Calculated properties

a-InGaZnO4 obtained at a quenching rate of 3 K ps⁻¹, O atom (neighbours In at 2.02 Å (which has 5 O), In at 2.05 Å (5 O), In at 2.17 Å (5 O); 2.24 Å from the defect) at an O vacancy (charge +2; the missing O was bonded to 3 In; nearest metals In at 2.3 Å, In at 2.6 Å, In at 2.7 Å, Ga at 2.8 Å and Ga at 3.1 Å), 1 eV broadening applied, energy calibrant: measured ZnO peak / r²SCAN with half a core hole (remark: such values missed their lab check; a learned potential made the glass) / X-ray absorption onset E_onset at the O K edge (0.25 Mb criterion): 530.99 eV / center of mass of the O K-edge XAS spectrum between 528 and 548 eV: 538.39 eV / O K-edge XAS peak position (1st of 3 peaks): 532.8 eV / energy position of oxygen K-edge XANES peak 2 of 3: 536.5 eV / O K-edge absorption peak energy (3rd of 3 peaks): 538.8 eV